First-principles data

PBEsol on HSE06 geometries predicts that interstitial Ir in 4H-SiC (P63mc) (4H polytype, charge +2, spin 1/2, about Cs symmetry, nucleus: Si with 4 C at 1.86 to 1.88 Å, 4.03 Å from the atom with the most spin) (remark: this charge is never the stable one; sensitive to the k-mesh) has a net spin on the atom (in its Voronoi cell) of 0.036 electrons. HSE06 gives a Se–Se defect pair (Se$_\text{Si}$–Se$_\text{Si}$) in Si (charge +1, spin 1/2, about D3d symmetry, nucleus: Si with 4 Si at 2.35 to 2.36 Å, 4.41 Å from the atom with the most spin, mean of 6 alike) (remark: probably depends on the cell's size; sensitive to the k-mesh) a net spin on the atom (in its Voronoi cell) of 0.002 electrons and a net s spin on the atom (in its PAW sphere) of 0.001 electrons. r2SCAN on HSE06 geometries predicts that a Sc–Zr defect pair (Sc$_\text{Hf}$–Zr$_\text{Hf}$) in monoclinic HfO$_{2}$ (charge 0, spin 1/2, about C1 symmetry, nucleus: Hf with 7 O at 2.03 to 2.21 Å, 2.14 Å from the atom with the most spin) has a net spin on the atom (in its Voronoi cell) of -0.014 electrons.